{"compound": "CuAu-ordered InGaSb2", "method": "DFT (LDA)", "remark": "doubtful: it includes the strain energy of another functional's geometry", "ΔEf [eV per atom]": -0.1}